Computed values

## YNiCoO4 [Pmmn]
r²SCAN+U results
largest site-resolved magnetic moment: 1.65 μB
magnetisation μ<sub>0M</sub>: 0.00 T
energy change from FM to the most stable non-FM ordering: -3 meV per magnetic atom

## In13P11S3 [P3], (10-10) surface
r²SCAN+rVV10 results
remark: may be polar
specific surface energy: 0.8 J m⁻²

## BeCN<sub>2</sub> [Pc, no. 7]
DFT (r2SCAN) results
ΔH<sub>f</sub>: -0.6 eV atom⁻¹

## CoInTeO<sub>5</sub> [P-1, no. 2]
r²SCAN+U+rVV10 results
ΔH<sub>f</sub>: -1.4 eV atom⁻¹

## Na<sub>8</sub>CeZr<sub>3</sub>O<sub>12</sub> [C2, no. 5], gap: HSE06, wavelength: 589, thickness: 500
r²SCAN with independent particles and HSE06's gap, at long wavelengths results
n(0) (IPA): 1.80
static birefringence Δn (IPA): 0.082

## BaNi<sub>2</sub>O<sub>3</sub> [I4<sub>1</sub>/amd, no. 141]
r²SCAN+U results
ΔH<sub>f</sub>: -1.6 eV atom⁻¹

## CuMgMo<sub>2</sub>N<sub>3</sub> [P2/m, no. 10]
DFT (r2SCAN) results
net magnetization: 0.0 μB per atom

## Bi2Fe2O5 [P-3]
r²SCAN+U+rVV10 results
ΔH<sub>f</sub>: -1.4 eV atom⁻¹

## arsenic pentafluoride (AsF<sub>5</sub>) [P6<sub>3</sub>/mmc, no. 194]
DFT (r2SCAN) results
net magnetization: 0.0 μB per atom

## K<sub>24</sub>Al<sub>2</sub>Si<sub>2</sub>Sb<sub>6</sub>P<sub>6</sub>Te [P-3, no. 147]
diffusion Monte Carlo on cohesion (with LDA's fixed nodes) results
diffusion Monte Carlo cohesive energy: 2.39 eV atom⁻¹

## Ca<sub>2</sub>Au<sub>2</sub>O<sub>3</sub> [P4/mmm, no. 123]
DFT (r2SCAN) results
theoretical density: 8.07 g cm⁻³
ΔE vs. competing phases: 253 meV per atom
crystal binding energy relative to isolated atoms: 4.48 eV atom⁻¹
density of states at the Fermi level: 0.08 per eV per atom

## Au<sub>2</sub>AgGa [Pmc2<sub>1</sub>, no. 26]
DFT (PBEsol) results
theoretical density: 13.79 g cm⁻³
density of states at the Fermi level: 0.25 per eV per atom

## Ag<sub>2</sub>HfO<sub>3</sub> [P6<sub>3</sub>cm, no. 185], no spin
DFT (r2SCAN) results
average volume per atom: 15 Å3/atom

## Zr<sub>10</sub>MoBi<sub>5</sub> [I422, no. 97]
DFT (r2SCAN) results
ΔH<sub>f</sub>: -0.4 eV atom⁻¹

## HfNb<sub>2</sub>MoS<sub>2</sub> [P4mm, no. 99]
MS2 results
incompressibility: 75 GPa

## NaLiMn2As2 [P4/nmm]
DFT (r2SCAN) results
net magnetization: 0.0 μB per atom

## SiNI [Pca21]
DFT (r2SCAN) results
incompressibility: 40 GPa

## vanadium diiodide (VI<sub>2</sub>) [Pnnm, no. 58]
a test of r²SCAN+U+rVV10's magnetic order (no splitting calculated) results
remark: not an altermagnet
HSE06 mean altermagnetic band splitting: 0.000 eV

## YScHfSe<sub>5</sub> [C2/m, no. 12]
r²SCAN+rVV10 results
theoretical density: 5.55 g cm⁻³
ΔE vs. competing phases: 24 meV per atom
crystal binding energy relative to isolated atoms: 5.45 eV atom⁻¹

## ZnTi<sub>4</sub>N<sub>3</sub> [P6<sub>3</sub>/mmc, no. 194]
DFT (r2SCAN) results
rigidity modulus: 124.9 GPa
modulus of elasticity: 310 GPa

## Al11As7Te6 [F-43m]
hybrid DFT (HSE06) results
calculated bandgap: 1.9 eV

## ZrNb<sub>2</sub>O<sub>7</sub> [Pnna, no. 52]
r²SCAN+rVV10 results
theoretical density: 5.27 g cm⁻³
ΔE vs. competing phases: 41 meV per atom
crystal binding energy relative to isolated atoms: 7.10 eV atom⁻¹

## ZrAu<sub>2</sub>Al<sub>2</sub> [I4/mmm, no. 139]
DFT (r2SCAN) results
average volume per atom: 18 Å3/atom

## CaYNiF7 [P21]
r²SCAN+U results
ΔH<sub>f</sub>: -3.7 eV atom⁻¹

## MgS [P63/m]
DFT (r2SCAN) results
ΔH<sub>f</sub>: -1.4 eV atom⁻¹
measured: MgS (Fm-3m): formation enthalpy -84.39 kcal/mol (298 K)

## Al<sub>2</sub>SnO<sub>5</sub> [P2/m, no. 10]
DFT (r2SCAN) results
ΔH<sub>f</sub>: -2.7 eV atom⁻¹

## bixbyite In2O3 [Ia-3], no spin
DFT (r2SCAN) results
ΔH<sub>f</sub>: -1.9 eV atom⁻¹
measured: In2O3 (Ia-3): formation enthalpy -1.919 eV/atom (298 K)

## Sr2CoTeSe5 [P1]
DFT (r2SCAN) results
remark: the magnetic order is undecided
net magnetization: 0.1 μB per atom

## V<sub>3</sub>Sb<sub>4</sub> [C2/m, no. 12]
r²SCAN+rVV10 results
ΔH<sub>f</sub>: -0.1 eV atom⁻¹

## Ca2MnV3O6 [C2/m]
DFT (r2SCAN) results
remark: the magnetic order is undecided
net magnetization: 0.2 μB per atom

## wolframite-type ScTaO4 [P2/c]
DFT (r2SCAN) results
ΔH<sub>f</sub>: -3.5 eV atom⁻¹

## Ta<sub>2</sub>Fe<sub>4</sub>AlSi [P4/mmm, no. 123], double counting: fixed, bands: r2scan, kelvin: 600
r²SCAN+DMFT at 600 K with a fixed double counting, paramagnetic results
energy gap from paramagnetic DMFT: 0.0 eV
largest long-time local moment (z component, paramagnetic DMFT): 0.35 μB
max. local √⟨m_z²⟩ (DMFT): 1.61 μB